Computed values

* PtV2Si2 [P4/mbm], constrained to the PtNi2Si2 lattice: HSEsol+SOC density of states within about 0.2 eV of the Fermi level 0.343 states/eV per atom
* CoAl7 [P2/m], on the lattice of AgAl7: SG4 density of states within about 0.2 eV of the Fermi level 0.516 states/eV per atom
* BaZrAs2 [P6_3/mmc]: HSE06 hybrid DFT density of states within about 0.2 eV of the Fermi level 0.124 states/eV per atom, shear modulus (Hill average) 41.02 GPa, Young's modulus (Hill average) 102.3 GPa, elastic constant C11 106.3 GPa, elastic constant C12 41.55 GPa, elastic constant C13 45.81 GPa
* HfGeS [P4/nmm]: DFT (PBEsol) density of states within about 0.2 eV of the Fermi level 0.174 states/eV per atom, Drude plasma energy (mean over directions) 3.461 eV, Drude plasma energy (in the basal plane) 4.119 eV, Drude plasma energy (along c) 1.414 eV, resistivity times mean free path, ρλ (mean over directions) 30.09 10⁻¹⁶ Ω m², resistivity times mean free path, ρλ (in the basal plane) 22.18 10⁻¹⁶ Ω m²
* Ta4CuNi2 [Cmmm]: SOGGA density of states within about 0.2 eV of the Fermi level 0.942 states/eV per atom
* AlB [R-3m]: BEEF-vdW density of states within about 0.2 eV of the Fermi level 0.195 states/eV per atom, mean Fermi velocity 12.94 10⁵ m/s
* AuInSb2 [Pmm2]: OFR2 density of states within about 0.2 eV of the Fermi level 0.459 states/eV per atom, mean Fermi velocity 8.175 10⁵ m/s
* Ta3WCo2 [Fmm2], -0.75% (001) biaxial strain: DFT (PBEsol) density of states within about 0.2 eV of the Fermi level 0.863 states/eV per atom, energy relative to the unstrained cell 1.847 meV/atom, mean in-plane stress, positive in tension -2.688 GPa